Simulation summary

Calculations on the reaction [C4H10N]H* + RuO4 → [C4H10N]ORuO2(OH)* at a full inhibitor layer of butylamine (bound by BuNH2 → C4H11N*; 1.7 per nm²) on a-Si3N4 slab terminated by NH2 (4.3 nm⁻²) and NH (4.3 nm⁻²) (1.16 nm² periodic slab model) with r2SCAN+rVV10 (remark: one patch of a glass that a learned potential made; the slab has a lower form) yield a Bader net atomic charge of the reacting C at the saddle point of -0.09 e and a Bader net atomic charge of the reacting H at the saddle point of 0.38 e.
Calculations on an O atom (bonded to 2 In and 1 Ga; 3.04 Å from the defect) at an O vacancy holding one H (charge -1; as H on metal; the missing O was bonded to 2 In and 1 Ga; nearest metals In at 1.6 Å, In at 2.0 Å, In at 2.9 Å, In at 3.5 Å and Ga at 3.5 Å) in InGaZnO4 in a low-density amorphous state at 5.24 g/cm³ with r2SCAN (remark: such values missed their lab check; a learned potential made the glass; metals trap two of the electrons, and in HSE06 such forms are almost never as stable as charge +1) yield an oxygen-17 quadrupolar coupling C_Q of 3.64 MHz and an electric-field-gradient (EFG) asymmetry η of 0.28.
Calculations on a single F-for-O substitution in an amorphous oxide with cation composition In:Ga:Zn = 5:1:6 (O site coordinated by one Ga (1.90 Å), two Zn (1.97, 2.12 Å) and one In (2.11 Å) in the pristine host, Fermi level at CBM, relative to ½F2 and ½O2) with HISS (remark: a learned potential made the glass; not checked against measurements; one site in one model; includes a lasting rearrangement of the glass) yield an energy of formation for charge state -1 of 1.01 eV.
With HSE06 on r2SCAN+rVV10 geometries, we obtain for a (110) superlattice of rock-salt MgO and BeO (2 and 1 cation planes in turn, stress-free, space group P21/m) (remark: not checked against measurements) a calculated bandgap energy of 6.48 eV.